Simulation summary

1. Ag2 Al1 Ga1 Se6 Zn2 (space group P1): PET-OMAD-S (machine-learned potential) ΔEf -0.53 eV atom⁻¹
2. Ca2Mg6Y (space group P6/mmm): HSE06 (remark: doubtful: it includes the strain energy of another functional's geometry) ΔEf -0.05 eV atom⁻¹